Calculated properties

We ran transition-state theory on optB88-vdW//r²SCAN+rVV10 on the reaction [C5H7O2]* + Mo(C6H6)2 → [C5H7O2]Mo(C6H6)* + C6H6 at a full inhibitor layer of acetylacetone (enol) (bound by Hacac → C5H7O2* + ½ H2; 3.4 per nm²) on bare TiN(100) (1.78 nm² cell, gas at 10 Pa) (remark: not checked against measurements; a higher saddle may lie on the way; a spectator ligand has slipped on or left its metal; an unconfirmed saddle; with estimated vibrations) and found that its log10 of the reverse rate constant in s⁻¹ at 250 °C is -11.8. We ran transition-state theory on rev-vdW-DF2//r²SCAN+rVV10 on the reaction Hf(NEtMe)4 → HfC12H32N4(H)* (in which the surface's O-H bond parts, with what it took from the surface in brackets; Hf(NEtMe)4 = tetrakis(ethylmethylamido)hafnium) at a full inhibitor layer of aniline (bound by aniline + OH* → C6H6N* + H2O; 4.2 per nm²), less one molecule per cell, on amorphous HfO2 with 6.7 OH per nm² (1.19 nm² cell, gas at 10 Pa) (remark: not checked against measurements; one patch of a glass that a learned potential made; with estimated vibrations) and found that its log10 of the reverse rate constant in s⁻¹ at 250 °C is 10.2. We ran transition-state theory on HSE06-D3(BJ)//r²SCAN+rVV10 on the reaction N-H* + Mo(NMe2)4 → N-Mo(NMe2)3* + HNMe2 (Mo(NMe2)4 = tetrakis(dimethylamido)molybdenum) at a full inhibitor layer of acetic acid (bound by AcOH + NH2* → C2H3O2* + NH3; 4.3 per nm²), less one molecule per cell, on a-Si3N4 with 4.3 NH2/nm² and 4.3 NH/nm² (1.16 nm² supercell, gas pressure 10 Pa) (remark: not checked against measurements; its edge-sharing tetrahedra may be unusually reactive; its electronic state is in doubt; one patch of a glass that a learned potential made; the slab has a lower form; with estimated vibrations) and found that its log10 of the reverse rate constant in s⁻¹ at 250 °C is 1.6. We ran transition-state theory on r²SCAN+rVV10 on the reaction MoO2Cl2 → MoO2Cl2* (between the inhibitors) at a full inhibitor layer of butanal (bound by butanal → C4H7O* + ½ H2; 5.9 per nm²) on clean (110) facet of Mo (1.54 nm² supercell, gas pressure 10 Pa) (remark: not checked against measurements; from a constrained structure, not a true saddle; other bonds change too; the top may be a constrained point on the way into the layer; with estimated vibrations) and found that its log10 of the reverse rate constant in s⁻¹ at 400 °C is -6.3. When the reaction Ru(tmm)(CO)3 → Ru(tmm)(CO)2* + CO* (Ru(tmm)(CO)3 = tricarbonyl(trimethylenemethane)ruthenium) at a full inhibitor layer of benzotriazole (bound by benzotriazole → C6H5N3*; 1.9 per nm²) on bare Ru(0001) (1.57 nm² cell, gas at 10 Pa) is calculated with transition-state theory on optB88-vdW//r²SCAN+rVV10 (remark: not checked against measurements; from a constrained structure, not a true saddle; the inhibitors move aside, over an unknown barrier; with estimated vibrations), the log10 of the reverse rate constant in s⁻¹ at 250 °C is 8.0 and the log10 of the fraction of impinging molecules that react at 250 °C is 0.0. When the reaction MoOCl4* + H2 → MoHOCl3* + HCl on amorphous Al2O3 with 7.2 OH per nm², carrying the product of MoCl5 → MoCl4* + Cl* (with one of the surface's O pulled off it and onto the Mo in the product's settled form, so that the unit has no bond to the surface) (1.11 nm² supercell, gas pressure 10 Pa) is calculated with transition-state theory on ωB97M-V//r²SCAN+rVV10 (remark: not checked against measurements; one patch of a glass that a learned potential made; the precursor's own reaction is doubtful; the slab has a lower form), the log10 of the reverse rate constant in s⁻¹ at 250 °C is 10.0. When the reaction HfCp(NMe2)3 → C11H22HfN3* + H* (by C-H scission; HfCp(NMe2)3 = (cyclopentadienyl)tris(dimethylamido)hafnium) at a full inhibitor layer of acetylacetone (enol) (bound by Hacac → C5H7O2* + ½ H2; 2.7 per nm²) on bare W(110) (1.48 nm² cell, gas at 10 Pa) is calculated with transition-state theory on rev-vdW-DF2//r²SCAN+rVV10 (remark: not checked against measurements; a product has no bond to the surface, and might desorb; with estimated vibrations), the log10 of the reverse rate constant in s⁻¹ at 250 °C is 1.2. When the reaction HexSH → C6H13S* + H* (by S-H scission; HexSH = hexanethiol) on clean (111) facet of Cu (0.88 nm² supercell, gas pressure 10 Pa) is calculated with transition-state theory on rev-vdW-DF2//r²SCAN+rVV10 (remark: this method missed its lab check on sticking probabilities), the log10 of the reverse rate constant in s⁻¹ at 250 °C is 4.5 and the log10 of the fraction of impinging molecules that react at 250 °C is 0.0.